According to Meep, on r²SCAN with the gap of HSE06, Mg2TeI2 in R3m, No. 160 has an extinction ratio of the wire-grid polariser at a wavelength of 193 nm of 30.7 dB and a wire-grid polarizer transmittance at 193 nm of 26 %.